Relaxed structures from a DFT study of Hf(NMe2)4 adsorbed on Ge(100)-(2×1), with one SH and one H on each dimer, and every SH on the same side of the row

They can include metastable forms and reference structures, such as a clean host or a free molecule. Learned potentials proposed many of the starting structures, and made any amorphous part.

A slab (C8Ge56H48HfN4S4), relaxed in r2SCAN+rVV10 with the first 32 atoms held:
121
Lattice="11.3135 0 0 0 11.3135 0 0 0 36" pbc="T T F"
H 3.677 0.849 5.008
H 9.332 0.846 5.002
H 4.809 1.98 5.006
H 10.468 1.982 5.001
H 0.847 3.673 5.001
H 6.505 3.678 5.008
H 1.982 4.81 5.002
H 7.637 4.81 5.006
H 3.675 6.502 5
H 9.333 6.506 5.008
H 4.812 7.638 5.001
H 10.465 7.64 5.005
H 0.85 9.334 5.009
H 6.503 9.33 5.001
H 1.98 10.467 5.006
H 7.641 10.466 5
Ge 2.828 0 5.938
Ge 8.485 0 5.938
Ge 0 2.828 5.938
Ge 5.657 2.828 5.938
Ge 2.828 5.657 5.938
Ge 8.485 5.657 5.938
Ge 0 8.485 5.938
Ge 5.657 8.485 5.938
Ge 1.414 1.414 7.353
Ge 7.071 1.414 7.353
Ge 4.243 4.243 7.353
Ge 9.899 4.243 7.353
Ge 1.414 7.071 7.353
Ge 7.071 7.071 7.353
Ge 4.243 9.899 7.353
Ge 9.899 9.899 7.353
Ge 11.291 0.022 8.765
Ge 8.507 2.803 8.754
Ge 2.807 2.851 8.762
Ge 0.03 5.631 8.752
Ge 5.632 5.68 8.764
Ge 2.843 8.468 8.758
Ge 8.462 8.509 8.76
Ge 5.674 11.298 8.759
Ge 4.235 1.413 10.098
Ge 7.072 4.234 10.08
Ge 9.916 7.073 10.068
Ge 1.41 9.897 10.097
Ge 9.895 1.418 10.258
Ge 1.418 4.245 10.258
Ge 4.231 7.078 10.252
Ge 7.064 9.907 10.251
Ge 8.519 5.638 11.413
Ge 5.66 2.825 11.459
Ge -0.001 8.476 11.46
Ge 2.831 11.301 11.469
Ge 8.48 0.001 11.714
Ge 0.002 2.833 11.715
Ge 2.814 5.676 11.723
Ge 5.643 8.496 11.703
Ge 7.196 7.014 12.909
Ge 1.482 1.331 13.007
Ge 6.98 1.482 13.022
Ge 4.316 4.177 12.999
Ge 9.846 4.346 13.011
Ge 1.319 7.153 13.04
Ge 9.949 9.799 12.993
Ge 4.159 9.974 13.04
Ge 7.994 3.34 14.246
Ge 6.241 5.155 14.173
Ge 5.124 0.524 14.307
Ge 3.34 2.318 14.263
Ge 10.749 6.223 14.303
Ge 8.938 7.994 14.33
Ge 2.282 9.022 14.294
Ge 0.483 10.784 14.261
H 5.502 0.138 15.746
H 8.38 2.961 15.685
H 11.15 5.81 15.732
H 2.641 8.659 15.746
S 5.575 6.157 16.132
H 6.531 7.2 16.075
S 2.466 2.975 16.235
S 11.108 0.079 16.313
S 8.145 8.619 16.254
H 10.126 10.458 16.352
H 3.528 3.697 16.657
H 6.451 3.202 16.915
H 5.113 2.083 17.181
H 8.345 4.604 17.158
H 8.012 6.904 17.578
C 5.861 2.705 17.689
H 9.811 5.347 17.813
H 4.363 8.686 17.794
C 8.777 5.074 18.042
H 6.528 2.022 18.239
H 2.423 7.197 18.295
N 7.985 6.266 18.405
H 5.926 8.309 18.503
N 5.231 3.675 18.563
C 4.843 8.29 18.701
Hf 5.845 5.585 18.839
H 8.777 4.359 18.868
H 3.505 2.535 18.995
N 4.389 6.947 19.007
C 2.961 6.856 19.191
H 9.622 7.377 19.156
H 2.668 5.822 19.384
C 4.334 3.036 19.511
C 8.643 7.021 19.489
H 4.652 8.989 19.527
H 8.034 7.885 19.757
H 2.622 7.472 20.036
H 4.86 2.278 20.111
H 3.915 3.771 20.203
H 8.752 6.384 20.364
H 7.112 3.453 20.568
N 6.306 5.379 20.825
C 7.007 4.221 21.339
H 5.532 7.21 21.49
H 8.017 4.472 21.705
C 6.099 6.359 21.869
H 6.469 3.769 22.186
H 7.052 6.735 22.277
H 5.542 5.929 22.716

A slab (C8Ge56H48HfN4S4), relaxed in r2SCAN+rVV10 with the first 32 atoms held:
121
Lattice="11.3135 0 0 0 11.3135 0 0 0 36" pbc="T T F"
H 3.677 0.849 5.008
H 9.332 0.846 5.002
H 4.809 1.98 5.006
H 10.468 1.982 5.001
H 0.847 3.673 5.001
H 6.505 3.678 5.008
H 1.982 4.81 5.002
H 7.637 4.81 5.006
H 3.675 6.502 5
H 9.333 6.506 5.008
H 4.812 7.638 5.001
H 10.465 7.64 5.005
H 0.85 9.334 5.009
H 6.503 9.33 5.001
H 1.98 10.467 5.006
H 7.641 10.466 5
Ge 2.828 0 5.938
Ge 8.485 0 5.938
Ge 0 2.828 5.938
Ge 5.657 2.828 5.938
Ge 2.828 5.657 5.938
Ge 8.485 5.657 5.938
Ge 0 8.485 5.938
Ge 5.657 8.485 5.938
Ge 1.414 1.414 7.353
Ge 7.071 1.414 7.353
Ge 4.243 4.243 7.353
Ge 9.899 4.243 7.353
Ge 1.414 7.071 7.353
Ge 7.071 7.071 7.353
Ge 4.243 9.899 7.353
Ge 9.899 9.899 7.353
Ge 11.294 0.02 8.764
Ge 8.509 2.803 8.755
Ge 2.805 2.851 8.76
Ge 0.022 5.636 8.758
Ge 5.63 5.683 8.759
Ge 2.843 8.468 8.758
Ge 8.465 8.507 8.761
Ge 5.68 11.291 8.756
Ge 4.24 1.409 10.081
Ge 7.071 4.241 10.072
Ge 9.906 7.075 10.088
Ge 1.414 9.898 10.101
Ge 9.902 1.415 10.255
Ge 1.409 4.243 10.256
Ge 4.23 7.075 10.251
Ge 7.074 9.903 10.252
Ge 5.661 2.825 11.434
Ge 8.496 5.641 11.433
Ge -0.001 8.483 11.472
Ge 2.839 11.309 11.46
Ge 8.49 0.002 11.714
Ge -0.001 2.829 11.721
Ge 2.81 5.668 11.715
Ge 5.644 8.494 11.699
Ge 1.486 1.322 13.006
Ge 6.99 1.494 12.992
Ge 4.3 4.152 12.974
Ge 9.823 4.332 13.016
Ge 7.143 6.989 12.951
Ge 1.319 7.147 13.043
Ge 9.979 9.828 13.023
Ge 4.178 9.984 13.026
Ge 6.194 5.105 14.202
Ge 5.148 0.541 14.272
Ge 3.352 2.296 14.263
Ge 7.966 3.342 14.261
Ge 10.758 6.19 14.307
Ge 8.96 7.971 14.252
Ge 2.322 9.005 14.285
Ge 0.544 10.777 14.307
H 5.575 0.226 15.708
H 8.297 3 15.722
H 11.118 5.768 15.739
H 2.711 8.636 15.725
H 4.727 6.467 16.068
S 8.143 8.717 16.206
S 0.04 0.253 16.325
S 2.733 2.909 16.331
S 5.705 5.592 16.368
H 7.345 7.64 16.39
H 3.781 3.752 16.475
H 11.116 8.281 16.634
H 4.66 9.57 16.768
H 0.4 10.479 17.104
H 1.342 7.627 17.234
H 3.643 10.909 17.326
C 0.357 7.986 17.54
C 4.371 10.156 17.654
H 11.116 7.142 17.977
H 5.274 10.695 17.986
H 5.087 7.661 18.32
H 9.842 9.92 18.423
N 0.487 9.077 18.477
N 3.825 9.314 18.698
H 1.059 2.229 18.77
C 4.783 8.327 19.141
C 10.537 9.426 19.114
H 3.473 1.943 19.241
H 11.235 0.997 19.32
H 10.035 8.539 19.522
H 5.702 8.796 19.525
Hf 2.059 9.871 19.541
C 0.85 1.512 19.575
N 1.936 0.571 19.742
H 4.363 7.709 19.938
C 3.186 1.249 20.043
H 10.708 10.116 19.954
H 4.003 0.527 20.162
H 1.745 7.162 20.447
H 0.674 2.086 20.497
H 3.118 1.824 20.978
N 2.006 9.03 21.384
C 1.814 7.595 21.452
H 2.648 7.095 21.967
H 0.89 7.329 21.986
H 2.216 10.711 22.612
C 2.079 9.632 22.696
H 2.918 9.226 23.281
H 1.163 9.451 23.277

A slab (C8Ge56H48HfN4S4), relaxed in r2SCAN+rVV10 with the first 32 atoms held:
121
Lattice="11.3135 0 0 0 11.3135 0 0 0 36" pbc="T T F"
H 3.677 0.849 5.008
H 9.332 0.846 5.002
H 4.809 1.98 5.006
H 10.468 1.982 5.001
H 0.847 3.673 5.001
H 6.505 3.678 5.008
H 1.982 4.81 5.002
H 7.637 4.81 5.006
H 3.675 6.502 5
H 9.333 6.506 5.008
H 4.812 7.638 5.001
H 10.465 7.64 5.005
H 0.85 9.334 5.009
H 6.503 9.33 5.001
H 1.98 10.467 5.006
H 7.641 10.466 5
Ge 2.828 0 5.938
Ge 8.485 0 5.938
Ge 0 2.828 5.938
Ge 5.657 2.828 5.938
Ge 2.828 5.657 5.938
Ge 8.485 5.657 5.938
Ge 0 8.485 5.938
Ge 5.657 8.485 5.938
Ge 1.414 1.414 7.353
Ge 7.071 1.414 7.353
Ge 4.243 4.243 7.353
Ge 9.899 4.243 7.353
Ge 1.414 7.071 7.353
Ge 7.071 7.071 7.353
Ge 4.243 9.899 7.353
Ge 9.899 9.899 7.353
Ge 11.295 0.019 8.763
Ge 2.806 2.85 8.762
Ge 8.508 2.806 8.755
Ge 0.022 5.633 8.757
Ge 5.631 5.684 8.759
Ge 2.848 8.466 8.757
Ge 8.463 8.507 8.761
Ge 5.676 11.293 8.757
Ge 4.239 1.41 10.089
Ge 7.071 4.243 10.074
Ge 9.903 7.07 10.085
Ge 1.42 9.899 10.095
Ge 9.9 1.415 10.25
Ge 1.412 4.244 10.255
Ge 4.236 7.078 10.254
Ge 7.065 9.9 10.252
Ge 5.665 2.826 11.437
Ge 8.489 5.646 11.44
Ge 0.013 8.471 11.453
Ge 2.843 11.301 11.468
Ge 8.479 0.005 11.703
Ge 11.311 2.829 11.713
Ge 2.817 5.671 11.713
Ge 5.641 8.498 11.717
Ge 1.492 1.332 12.999
Ge 6.988 1.493 12.998
Ge 4.312 4.163 12.975
Ge 9.823 4.325 13.007
Ge 7.144 6.995 12.975
Ge 1.338 7.157 13.038
Ge 9.977 9.819 12.975
Ge 4.164 9.98 13.055
Ge 6.204 5.103 14.224
Ge 9.006 7.958 14.234
Ge 5.146 0.546 14.289
Ge 3.351 2.311 14.257
Ge 7.974 3.337 14.262
Ge 10.784 6.175 14.283
Ge 2.301 9.009 14.323
Ge 0.509 10.789 14.263
H 5.579 0.244 15.726
H 8.309 2.995 15.721
H 11.122 5.764 15.72
H 2.665 8.619 15.767
S 11.121 0.276 16.237
H 4.83 6.463 16.195
S 8.336 8.739 16.23
S 2.637 2.982 16.273
H 5.067 9.137 16.345
S 5.769 5.521 16.411
H 3.712 3.775 16.479
H 3.189 10.851 16.459
H 7.683 7.609 16.579
H 10.44 10.476 16.574
H 0.12 8.248 16.898
H 1.424 7.119 17.302
C 5.083 9.219 17.446
C 3.285 10.788 17.56
C 0.521 7.604 17.701
H 5.811 10.011 17.683
H 5.476 8.276 17.837
H 3.954 0.297 17.858
H 11.092 6.81 17.873
N 3.778 9.502 17.99
H 2.29 10.991 17.964
H 3.778 4.63 18.689
H 10.481 9.662 18.813
H 2.115 5.206 18.909
N 0.816 8.339 18.908
C 3.112 5.197 19.355
H 5.669 6.126 19.405
Hf 2.782 8.396 19.407
C 10.956 8.941 19.494
N 3.591 6.544 19.559
H 10.194 8.185 19.738
C 4.94 6.572 20.097
H 3.053 4.639 20.302
H 5.263 7.606 20.288
H 2.622 11.251 20.345
H 11.22 9.465 20.414
H 5.012 6.033 21.052
N 2.906 9.347 21.197
C 2.824 10.788 21.315
H 3.76 11.222 21.697
H 2.019 11.091 22
H 3.248 7.633 22.359
C 3.186 8.719 22.47
H 4.136 9.07 22.9
H 2.398 8.934 23.207

A slab (C8Ge56H48HfN4S4), relaxed in r2SCAN+rVV10 with the first 32 atoms held:
121
Lattice="11.3135 0 0 0 11.3135 0 0 0 36" pbc="T T F"
H 3.677 0.849 5.008
H 9.332 0.846 5.002
H 4.809 1.98 5.006
H 10.468 1.982 5.001
H 0.847 3.673 5.001
H 6.505 3.678 5.008
H 1.982 4.81 5.002
H 7.637 4.81 5.006
H 3.675 6.502 5
H 9.333 6.506 5.008
H 4.812 7.638 5.001
H 10.465 7.64 5.005
H 0.85 9.334 5.009
H 6.503 9.33 5.001
H 1.98 10.467 5.006
H 7.641 10.466 5
Ge 2.828 0 5.938
Ge 8.485 0 5.938
Ge 0 2.828 5.938
Ge 5.657 2.828 5.938
Ge 2.828 5.657 5.938
Ge 8.485 5.657 5.938
Ge 0 8.485 5.938
Ge 5.657 8.485 5.938
Ge 1.414 1.414 7.353
Ge 7.071 1.414 7.353
Ge 4.243 4.243 7.353
Ge 9.899 4.243 7.353
Ge 1.414 7.071 7.353
Ge 7.071 7.071 7.353
Ge 4.243 9.899 7.353
Ge 9.899 9.899 7.353
Ge 11.295 0.017 8.762
Ge 2.808 2.85 8.761
Ge 8.509 2.805 8.755
Ge 0.023 5.635 8.757
Ge 5.631 5.681 8.759
Ge 2.849 8.466 8.757
Ge 8.464 8.507 8.761
Ge 5.678 11.292 8.757
Ge 4.244 1.411 10.088
Ge 7.07 4.241 10.076
Ge 9.906 7.073 10.085
Ge 1.42 9.897 10.095
Ge 9.9 1.412 10.25
Ge 1.415 4.245 10.253
Ge 4.237 7.075 10.254
Ge 7.067 9.9 10.252
Ge 5.668 2.823 11.446
Ge 8.49 5.649 11.435
Ge 0.018 8.47 11.461
Ge 2.843 11.303 11.461
Ge 8.481 0.002 11.707
Ge 11.312 2.829 11.705
Ge 2.82 5.668 11.716
Ge 5.645 8.494 11.714
Ge 1.496 1.339 12.991
Ge 6.99 1.484 13.01
Ge 4.319 4.167 12.982
Ge 9.822 4.322 12.993
Ge 7.153 6.999 12.976
Ge 1.339 7.147 13.049
Ge 9.982 9.822 12.985
Ge 4.163 9.976 13.04
Ge 6.219 5.106 14.223
Ge 9.02 7.956 14.242
Ge 5.134 0.533 14.285
Ge 3.358 2.31 14.253
Ge 7.981 3.334 14.259
Ge 10.78 6.158 14.284
Ge 2.301 9.014 14.312
Ge 0.526 10.796 14.257
H 5.519 0.206 15.733
H 8.327 3.001 15.719
H 11.089 5.723 15.72
H 2.66 8.679 15.77
H 4.966 6.574 16.183
S 8.395 8.755 16.245
S 11.259 0.284 16.269
S 2.674 2.951 16.288
S 5.829 5.565 16.407
H 2.215 6.38 16.356
H 3.713 3.797 16.467
H 0.356 8.133 16.497
H 7.763 7.624 16.624
H 10.58 10.493 16.637
H 5.358 8.936 16.77
H 4.027 9.977 17.297
C 2.171 6.354 17.46
C 0.407 7.955 17.59
C 4.968 9.513 17.625
H 1.495 5.526 17.722
H 3.173 6.091 17.816
H 10.991 7.158 17.804
H 5.682 10.331 17.809
N 1.736 7.611 18.021
H 0.059 8.869 18.076
H 6.448 7.442 18.605
H 1.943 1.058 18.716
N 4.759 8.703 18.806
H 3.586 0.484 19.025
C 5.982 8.136 19.322
C 2.576 0.526 19.438
Hf 2.829 8.651 19.426
H 6.726 8.915 19.545
H 0.013 10.968 19.541
N 2.079 10.508 19.7
H 3.123 5.8 20.193
H 5.783 7.583 20.241
C 0.734 10.517 20.239
H 2.613 1.128 20.357
H 0.389 9.495 20.452
C 2.935 6.189 21.199
N 2.8 7.631 21.182
H 0.677 11.076 21.185
H 2.028 5.694 21.577
H 3.773 5.869 21.836
C 2.547 8.164 22.503
H 2.441 9.25 22.465
H 1.628 7.747 22.943
H 3.37 7.932 23.194

A slab (C8Ge56H48HfN4S4), relaxed in r2SCAN+rVV10 with the first 32 atoms held:
121
Lattice="11.3135 0 0 0 11.3135 0 0 0 36" pbc="T T F"
H 3.677 0.849 5.008
H 9.332 0.846 5.002
H 4.809 1.98 5.006
H 10.468 1.982 5.001
H 0.847 3.673 5.001
H 6.505 3.678 5.008
H 1.982 4.81 5.002
H 7.637 4.81 5.006
H 3.675 6.502 5
H 9.333 6.506 5.008
H 4.812 7.638 5.001
H 10.465 7.64 5.005
H 0.85 9.334 5.009
H 6.503 9.33 5.001
H 1.98 10.467 5.006
H 7.641 10.466 5
Ge 2.828 0 5.938
Ge 8.485 0 5.938
Ge 0 2.828 5.938
Ge 5.657 2.828 5.938
Ge 2.828 5.657 5.938
Ge 8.485 5.657 5.938
Ge 0 8.485 5.938
Ge 5.657 8.485 5.938
Ge 1.414 1.414 7.353
Ge 7.071 1.414 7.353
Ge 4.243 4.243 7.353
Ge 9.899 4.243 7.353
Ge 1.414 7.071 7.353
Ge 7.071 7.071 7.353
Ge 4.243 9.899 7.353
Ge 9.899 9.899 7.353
Ge 11.292 0.021 8.762
Ge 2.807 2.849 8.764
Ge 8.511 2.801 8.756
Ge 0.025 5.632 8.754
Ge 5.635 5.679 8.759
Ge 2.848 8.467 8.757
Ge 8.463 8.508 8.763
Ge 5.674 11.295 8.758
Ge 4.234 1.405 10.096
Ge 7.068 4.231 10.077
Ge 9.911 7.072 10.08
Ge 1.421 9.904 10.09
Ge 4.241 7.075 10.249
Ge 9.897 1.412 10.259
Ge 1.407 4.24 10.256
Ge 7.068 9.909 10.252
Ge 8.502 5.637 11.427
Ge 0.012 8.483 11.449
Ge 5.665 2.813 11.451
Ge 2.822 11.312 11.476
Ge 0.007 2.813 11.722
Ge 2.821 5.666 11.704
Ge 5.64 8.506 11.706
Ge 8.482 11.311 11.72
Ge 7.151 6.991 12.943
Ge 1.46 1.302 13.036
Ge 6.985 1.483 13.028
Ge 4.303 4.153 12.977
Ge 9.816 4.305 13.004
Ge 1.357 7.172 13.017
Ge 10.02 9.851 12.993
Ge 4.149 9.976 13.039
Ge 6.191 5.124 14.206
Ge 10.817 6.155 14.244
Ge 9.042 7.944 14.174
Ge 5.112 0.535 14.288
Ge 3.327 2.308 14.265
Ge 7.964 3.342 14.29
Ge 2.265 9.05 14.309
Ge 0.451 10.839 14.424
H 5.477 0.176 15.74
H 8.318 2.99 15.742
H 11.191 5.765 15.684
H 2.72 8.597 15.718
H 4.53 6.509 15.869
S 8.189 8.699 16.18
S 11.083 0.176 16.338
S 2.712 2.954 16.328
S 5.586 5.798 16.311
H 7.235 7.734 16.275
H 3.768 3.787 16.46
H 9.317 5.967 17.015
H 11.109 7.526 17.077
H 7.986 4.857 17.347
H 1.241 8.389 17.627
H 10.665 9.796 17.559
H 6.972 11.227 17.7
C 8.794 5.437 17.814
C 0.258 8.02 17.933
H 5.145 9.543 18.03
H 9.496 4.713 18.254
N 10.719 9.139 18.38
H 8.492 10.996 18.546
H 0.386 7.295 18.74
C 7.4 10.882 18.651
N 8.276 6.359 18.803
Hf 8.67 8.334 18.944
N 7.045 9.506 18.936
C 5.623 9.271 18.983
H 1.021 10.339 19.025
H 5.42 8.216 19.174
H 6.604 5.185 19.336
H 7.078 0.252 19.448
C 0.093 9.924 19.427
H 10.768 10.749 19.745
C 7.474 5.67 19.798
H 5.141 9.866 19.772
H 8.055 4.89 20.311
H 0.3 9.289 20.286
H 7.113 6.37 20.556
H 10.216 6.612 20.84
N 9.078 8.38 20.942
H 7.983 10.093 21.447
C 9.933 7.386 21.56
C 8.667 9.377 21.906
H 10.857 7.827 21.966
H 9.527 9.934 22.311
H 9.425 6.887 22.399
H 8.152 8.917 22.763

A slab (C8Ge56H48HfN4S4), relaxed in r2SCAN+rVV10 with the first 32 atoms held:
121
Lattice="11.3135 0 0 0 11.3135 0 0 0 36" pbc="T T F"
H 3.677 0.849 5.008
H 9.332 0.846 5.002
H 4.809 1.98 5.006
H 10.468 1.982 5.001
H 0.847 3.673 5.001
H 6.505 3.678 5.008
H 1.982 4.81 5.002
H 7.637 4.81 5.006
H 3.675 6.502 5
H 9.333 6.506 5.008
H 4.812 7.638 5.001
H 10.465 7.64 5.005
H 0.85 9.334 5.009
H 6.503 9.33 5.001
H 1.98 10.467 5.006
H 7.641 10.466 5
Ge 2.828 0 5.938
Ge 8.485 0 5.938
Ge 0 2.828 5.938
Ge 5.657 2.828 5.938
Ge 2.828 5.657 5.938
Ge 8.485 5.657 5.938
Ge 0 8.485 5.938
Ge 5.657 8.485 5.938
Ge 1.414 1.414 7.353
Ge 7.071 1.414 7.353
Ge 4.243 4.243 7.353
Ge 9.899 4.243 7.353
Ge 1.414 7.071 7.353
Ge 7.071 7.071 7.353
Ge 4.243 9.899 7.353
Ge 9.899 9.899 7.353
Ge 11.296 0.019 8.763
Ge 8.509 2.806 8.755
Ge 2.805 2.85 8.762
Ge 0.022 5.634 8.757
Ge 5.631 5.684 8.759
Ge 2.847 8.467 8.758
Ge 8.463 8.507 8.761
Ge 5.675 11.293 8.757
Ge 4.237 1.409 10.09
Ge 7.07 4.243 10.074
Ge 9.904 7.07 10.085
Ge 1.419 9.899 10.096
Ge 9.903 1.416 10.25
Ge 1.413 4.245 10.256
Ge 4.234 7.075 10.254
Ge 7.064 9.9 10.251
Ge 5.663 2.827 11.436
Ge 8.49 5.646 11.441
Ge 0.012 8.472 11.456
Ge 2.84 11.303 11.472
Ge 8.48 0.006 11.699
Ge 0 2.831 11.716
Ge 2.817 5.668 11.718
Ge 5.639 8.497 11.713
Ge 1.494 1.336 13.008
Ge 6.99 1.493 12.992
Ge 4.312 4.158 12.98
Ge 9.824 4.326 13.01
Ge 7.14 6.995 12.972
Ge 1.336 7.155 13.043
Ge 9.974 9.824 12.975
Ge 4.167 9.98 13.052
Ge 6.206 5.101 14.222
Ge 8.999 7.963 14.23
Ge 5.157 0.537 14.289
Ge 3.36 2.303 14.268
Ge 7.974 3.335 14.261
Ge 10.773 6.184 14.282
Ge 2.298 9.017 14.314
Ge 0.511 10.787 14.262
H 5.61 0.216 15.716
H 8.308 2.99 15.72
H 11.091 5.803 15.733
H 2.627 8.664 15.776
H 4.836 6.486 16.159
S 8.357 8.714 16.247
S 11.168 0.194 16.282
S 2.634 2.967 16.279
S 5.759 5.535 16.402
H 4.908 9.093 16.414
H 3.693 3.78 16.491
H 3.228 11.01 16.468
H 7.689 7.586 16.574
H 10.637 10.325 16.654
H 2.281 6.05 16.808
H 1.221 7.375 17.313
C 4.909 9.161 17.517
C 3.364 10.982 17.566
C 1.691 6.44 17.654
H 4.175 0.376 17.796
H 0.877 5.721 17.835
H 5.752 9.819 17.783
H 5.131 8.161 17.906
H 2.44 0.054 17.998
N 3.655 9.652 18.038
H 3.768 4.99 18.64
N 2.487 6.664 18.841
H 10.06 9.486 18.811
H 10.691 7.85 19.051
C 3.07 5.448 19.358
Hf 2.547 8.607 19.417
H 0.225 0.126 19.471
C 10.663 8.854 19.48
H 2.301 4.695 19.583
N 0.685 9.373 19.651
C 0.69 10.728 20.17
H 3.621 5.657 20.276
H 5.437 8.587 20.328
H 1.717 11.075 20.349
H 10.124 8.797 20.438
H 0.156 10.8 21.13
N 3.523 8.656 21.198
C 4.966 8.669 21.311
H 5.332 9.598 21.774
H 5.33 7.832 21.925
H 1.795 8.768 22.385
C 2.883 8.777 22.491
H 3.166 9.711 23.002
H 3.161 7.947 23.157

A slab (C8Ge56H48HfN4S4), relaxed in r2SCAN+rVV10 with the first 32 atoms held:
121
Lattice="11.3135 0 0 0 11.3135 0 0 0 36" pbc="T T F"
H 3.677 0.849 5.008
H 9.332 0.846 5.002
H 4.809 1.98 5.006
H 10.468 1.982 5.001
H 0.847 3.673 5.001
H 6.505 3.678 5.008
H 1.982 4.81 5.002
H 7.637 4.81 5.006
H 3.675 6.502 5
H 9.333 6.506 5.008
H 4.812 7.638 5.001
H 10.465 7.64 5.005
H 0.85 9.334 5.009
H 6.503 9.33 5.001
H 1.98 10.467 5.006
H 7.641 10.466 5
Ge 2.828 0 5.938
Ge 8.485 0 5.938
Ge 0 2.828 5.938
Ge 5.657 2.828 5.938
Ge 2.828 5.657 5.938
Ge 8.485 5.657 5.938
Ge 0 8.485 5.938
Ge 5.657 8.485 5.938
Ge 1.414 1.414 7.353
Ge 7.071 1.414 7.353
Ge 4.243 4.243 7.353
Ge 9.899 4.243 7.353
Ge 1.414 7.071 7.353
Ge 7.071 7.071 7.353
Ge 4.243 9.899 7.353
Ge 9.899 9.899 7.353
Ge 11.297 0.018 8.762
Ge 2.806 2.849 8.762
Ge 8.51 2.805 8.755
Ge 0.023 5.633 8.757
Ge 5.633 5.682 8.759
Ge 2.848 8.465 8.758
Ge 8.463 8.506 8.761
Ge 5.676 11.292 8.757
Ge 4.239 1.408 10.089
Ge 7.072 4.242 10.075
Ge 9.905 7.069 10.085
Ge 1.421 9.897 10.096
Ge 9.905 1.415 10.25
Ge 1.414 4.244 10.256
Ge 4.236 7.074 10.254
Ge 7.066 9.899 10.25
Ge 5.664 2.825 11.437
Ge 8.493 5.644 11.441
Ge 0.014 8.469 11.455
Ge 2.842 11.3 11.471
Ge 8.482 0.004 11.697
Ge 0.002 2.829 11.716
Ge 2.819 5.666 11.718
Ge 5.642 8.494 11.712
Ge 1.496 1.333 13.007
Ge 6.993 1.49 12.991
Ge 4.313 4.157 12.982
Ge 9.828 4.324 13.011
Ge 7.144 6.993 12.972
Ge 1.339 7.154 13.041
Ge 9.977 9.822 12.974
Ge 4.17 9.977 13.051
Ge 6.211 5.098 14.22
Ge 9.004 7.96 14.229
Ge 5.161 0.534 14.285
Ge 3.364 2.297 14.266
Ge 7.978 3.331 14.259
Ge 10.78 6.182 14.284
Ge 2.301 9.014 14.315
Ge 0.514 10.784 14.261
H 5.61 0.218 15.714
H 8.309 2.987 15.719
H 11.101 5.804 15.736
H 2.634 8.654 15.774
H 4.856 6.48 16.17
S 8.365 8.714 16.246
S 11.162 0.198 16.277
S 2.643 2.937 16.287
S 5.777 5.525 16.402
H 4.941 9.085 16.386
H 3.703 3.746 16.505
H 3.228 10.979 16.458
H 7.706 7.582 16.581
H 10.611 10.335 16.641
H 2.388 5.99 16.802
H 1.313 7.299 17.313
C 4.947 9.156 17.489
C 3.365 10.944 17.556
C 1.796 6.371 17.651
H 5.776 9.834 17.748
H 4.161 0.354 17.789
H 0.994 5.64 17.835
H 5.196 8.163 17.878
N 3.685 9.618 18.017
H 2.433 11.307 17.991
H 3.895 4.949 18.645
N 2.594 6.608 18.836
H 10.126 9.428 18.786
H 10.745 7.785 19.005
C 3.192 5.403 19.36
Hf 2.611 8.553 19.408
H 0.279 0.046 19.492
C 10.718 8.781 19.451
H 2.433 4.641 19.591
N 0.739 9.292 19.645
C 0.74 10.639 20.184
H 3.741 5.624 20.277
H 5.506 8.567 20.293
H 10.168 8.713 20.401
H 1.766 10.985 20.373
H 0.203 10.697 21.142
N 3.6 8.632 21.18
C 5.044 8.657 21.28
H 5.407 9.595 21.728
H 5.421 7.831 21.901
H 1.881 8.765 22.376
C 2.969 8.772 22.476
H 3.258 9.712 22.971
H 3.248 7.951 23.152
